First-principles data

Formula	Space group	System	Method	Remark	Result
β-Si3N4(0001) with 6.0 NH2 and 6.0 NH per nm²	-	reaction N-SiH2(NHtBu)* + NH3 → N-SiH2(NH2)* + tBuNH2 (co-reactant's ligand exchange; following N-H* + SiH2(NHtBu)2 → N-SiH2(NHtBu)* + tBuNH2; the grafted Si is bonded to one NH of the surface), 1.50 nm² cell	transition-state theory on HSE06-D3(BJ)//r2SCAN+rVV10	r2SCAN+rVV10 missed its lab check on barriers	log10 of the rate of crossing the barrier in s⁻¹ (from the gas at 1 Torr, per free site, 100 °C) -12.5; log10 of the rate of crossing the barrier in s⁻¹ (from the gas at 1 Torr, per free site, 200 °C) -9.5; log10 of the rate of crossing the barrier in s⁻¹ (from the gas at 1 Torr, per free site, 300 °C) -7.6; log10 of the rate of crossing the barrier in s⁻¹ (from the gas at 1 Torr, per free site, 400 °C) -6.2; log10 of the rate constant of crossing the barrier in s⁻¹ (from the adsorbed state, 100 °C) -7.1; log10 of the rate constant of crossing the barrier in s⁻¹ (from the adsorbed state, 200 °C) -3.2
amorphous-phase In₂O₃	-	In atom (bonded to 5 O; 3.40 Å from the defect) at interstitial H (charge -1; as H on metal; nearest metals In at 1.8 Å, In at 2.0 Å, In at 3.1 Å, In at 3.4 Å and In at 3.4 Å)	r2SCAN meta-GGA	not checked against measurements; a learned potential made the glass; usually not the lowest form at this charge; includes a lasting rearrangement of the glass; without the cell's charged background, about 0.2 eV higher per unit of positive charge; with the core hole its sign may differ	initial-state In 1s binding-energy shift (relative to its element's mean in the defect-free film) 0.05 eV; initial-state In 1s binding-energy shift (relative to the same atom without the defect) 0.04 eV
CsCl-type LaMg	-	-	PBEsol + Boltzmann transport with electron-phonon scattering	the same calculation in r2SCAN missed its lab check	phonon-limited resistivity at 295 K 40.2 μΩ cm; electron mean free path at 295 K, as ρλ over the phonon-limited resistivity 3.61 nm
AsH₃ over Mo(110) half covered by a (2×1) O adlayer in threefold hollows	-	coverage 0.89 per nm², reacted: split into AsH (on Mo) and 2 × H (on Mo), 2 As-H bonds opened	vdW-DF2	not checked against measurements; other products may be lower	reactive adsorption energy from the gas (negative if exothermic) -0.97 eV
isolated neutral Zr–Ba diatomic system	-	lowest electronic state found, relative to the separate atoms	scalar-relativistic PBE0	not checked against measurements	interaction energy (1.4 Å apart) 58.01 eV; interaction energy (1.5 Å apart) 38.85 eV; interaction energy (1.6 Å apart) 25.87 eV; interaction energy (1.8 Å apart) 10.93 eV; interaction energy (2 Å apart) 4.061 eV; interaction energy (2.2 Å apart) 0.846 eV
substitutional C on the Rh site 0.8 Å below the Si-terminated (011) surface of MnP-type RhSi	-	axes b < a < c, C relaxes off the site	rev-vdW-DF2	this method missed its lab check on pure metals	substitution energy (C taken from gaseous CH4 minus 2 H2, Rh returned to solid Rh) 4.82 eV
gas-phase dissociation MoCp2Cl2 → MoCpCl2 + Cp	-	-	B2GP-PLYP-D3(BJ)//ωB97X-D3(BJ)	not checked against measurements	bond dissociation energy at 0 K 3.13 eV
C₂H₂* on Si-terminated IrSi(011) (setting with b < a < c)	-	-	detailed balance with unit sticking on rev-vdW-DF2	this method missed its lab check on binding energies	log10 of the desorption rate constant in s⁻¹ (200 °C) -5.7; log10 of the desorption rate constant in s⁻¹ (300 °C) -1.7; log10 of the desorption rate constant in s⁻¹ (400 °C) 1.2
single germanium atom substituted into the iridium lattice 2.2 Å beneath the (111) face	-	-	rev-vdW-DF2	this method missed its lab check on pure metals	substitution energy (Ge taken from solid Ge, Ir returned to solid Ir) 0.30 eV; segregation energy (from the like site 4.4 Å deep, negative if this site is favored) -0.33 eV
dangling bond on twofold Al-coordinated O with H added near the interface between amorphous Al₂O₃ and a MoS₂ monolayer	-	1.8 Å into the amorphous Al2O3 from interface 1	HSE06+D3(BJ)	one site in one model; shallow levels aren't counted; a lower structure may be missing	stable charge across the gap of monolayer MoS2 0.00 e
bare Pt(111)	-	reaction Mo(cht)(CO)3 → C10H7MoO3* + H* (by C-H scission; Mo(cht)(CO)3 = tricarbonyl(cycloheptatriene)molybdenum), 1.07 nm² cell	r2SCAN+rVV10	crowded by its periodic images; its electronic state is in doubt	Bader charge of the reacting Pt atom at the transition state 0.06 e; Bader charge of the reacting C atom at the transition state -0.12 e; Bader charge of the reacting H atom at the transition state 0.03 e
α-Al2O3	R-3c	C on Al's site next to interstitial O, charge +2, C1 symmetry, local vibrational mode: the 5th highest of 5	r2SCAN meta-GGA	its lab check passed, but had no case like this; may lie within the host's longitudinal optical band	isotope shift of the harmonic wavenumber (¹⁸O in place of ¹⁶O at the defect's O) -8.4 cm-1
hydrogenated amorphous silicon carbon nitride (SiCN:H) with 39 at.% H (model composition Si₃₆N₂₂C₂₈H₅₄)	-	reaction Si-C + H2S → Si-SH + H-C of one molecule with one Si-C bond, at one 1.85 Å bond picked as typical, with the attacked Si bonded to 1 H, 1 N and 2 C, and the leaving C to 1 H and 3 Si at angles of 106°, 110° and 116° to the bond	r2SCAN+rVV10	the glass is a bond-switching model; rough, as the saddle's unstable mode wasn't resolved	zero-point correction to the transition-state energy (relative to the free gas and the empty glass) 0.04 eV
gas-phase reaction Si(nBu)F3 → SiHF3 + C4H8	-	C4H8: 1-butene	transition-state theory on r2SCAN-D4//PBE0-D3(BJ)	not checked against measurements	log10 of the high-pressure rate constant in s⁻¹ (200 °C) -21.3; log10 of the high-pressure rate constant in s⁻¹ (300 °C) -15.2; log10 of the high-pressure rate constant in s⁻¹ (400 °C) -11.0
silicon (Si)	-	interstitial Os, charge -1, spin 1/2, about D2d symmetry, nucleus: Si with 4 Si at 2.35 to 2.38 Å and 1 Os at 2.70 Å, 2.7 Å from the atom with the most spin, mean of 4 alike	DD-PBE0 on HSE06 geometries	-	net spin on the atom (in its Voronoi cell) 0.014 electrons
the gas-phase ion-pair formation e⁻ + AlH3(NCMe) → AlH3⁻ + MeCN⁺ + e⁻	-	NCMe: acetonitrile	B2GP-PLYP-D3(BJ)//ωB97X-D3(BJ)	not checked against measurements	thermochemical threshold energy at 0 K 12.67 eV